First-principles data

NbO (niobium monoxide) (Pm-3m)
functional: DFT-r2SCAN
mean Bader basin volume V_Bader of Nb: 13.7 Å3
mean Bader basin volume V_Bader of O: 11.4 Å3

Cd2Zn2TeSe3 (C2)
functional: r2SCAN+rVV10
mean Bader basin volume V_Bader of Cd: 22.3 Å3
mean Bader basin volume V_Bader of Zn: 15.2 Å3
mean Bader basin volume V_Bader of Te: 40.0 Å3
mean Bader basin volume V_Bader of Se: 32.6 Å3

Nb2BC (Cmcm)
functional: DFT-r2SCAN
mean Bader basin volume V_Bader of Nb: 12.3 Å3
mean Bader basin volume V_Bader of B: 10.0 Å3
mean Bader basin volume V_Bader of C: 11.5 Å3

Y4Fe7Ge6 (Im-3m)
functional: DFT-r2SCAN
mean Bader basin volume V_Bader of Y: 14.6 Å3
mean Bader basin volume V_Bader of Fe: 14.9 Å3
mean Bader basin volume V_Bader of Ge: 21.2 Å3

Cs6H2Br3Cl (C2/m)
functional: r2SCAN+rVV10
mean Bader basin volume V_Bader of Cs: 41.7 Å3
mean Bader basin volume V_Bader of H: 23.5 Å3
mean Bader basin volume V_Bader of Br: 47.5 Å3
mean Bader basin volume V_Bader of Cl: 38.6 Å3

SrCuNiF6 (C2)
functional: r2SCAN+U
mean Bader basin volume V_Bader of Sr: 17.7 Å3
mean Bader basin volume V_Bader of Cu: 8.8 Å3
mean Bader basin volume V_Bader of Ni: 8.8 Å3
mean Bader basin volume V_Bader of F: 15.0 Å3

LaMgCu2Zn2 (P-3m1)
functional: DFT-r2SCAN
mean Bader basin volume V_Bader of La: 24.3 Å3
mean Bader basin volume V_Bader of Mg: 6.0 Å3
mean Bader basin volume V_Bader of Cu: 20.5 Å3
mean Bader basin volume V_Bader of Zn: 20.2 Å3

Rb2ZnMnF6 (Fm-3m)
functional: r2SCAN+U
mean Bader basin volume V_Bader of Rb: 22.3 Å3
mean Bader basin volume V_Bader of Zn: 8.5 Å3
mean Bader basin volume V_Bader of Mn: 9.7 Å3
mean Bader basin volume V_Bader of F: 13.7 Å3

C19H13BrO3S (P-1)
functional: r2SCAN+rVV10
mean Bader basin volume V_Bader of C: 10.5 Å3
mean Bader basin volume V_Bader of H: 6.3 Å3
mean Bader basin volume V_Bader of O: 17.0 Å3
mean Bader basin volume V_Bader of S: 6.9 Å3
mean Bader basin volume V_Bader of Br: 35.1 Å3

RbIrCdIn2 (P4/mmm)
functional: DFT-r2SCAN
mean Bader basin volume V_Bader of Rb: 27.5 Å3
mean Bader basin volume V_Bader of Ir: 28.2 Å3
mean Bader basin volume V_Bader of Cd: 28.8 Å3
mean Bader basin volume V_Bader of In: 29.6 Å3

AgCdRhCl6 (P-31c)
functional: DFT-r2SCAN
mean Bader basin volume V_Bader of Ag: 19.8 Å3
mean Bader basin volume V_Bader of Cd: 16.1 Å3
mean Bader basin volume V_Bader of Rh: 13.3 Å3
mean Bader basin volume V_Bader of Cl: 26.4 Å3

LaYRh2B2N2 (P4mm)
functional: DFT-r2SCAN
mean Bader basin volume V_Bader of La: 18.4 Å3
mean Bader basin volume V_Bader of Y: 14.3 Å3
mean Bader basin volume V_Bader of Rh: 16.1 Å3
mean Bader basin volume V_Bader of B: 5.5 Å3
mean Bader basin volume V_Bader of N: 15.6 Å3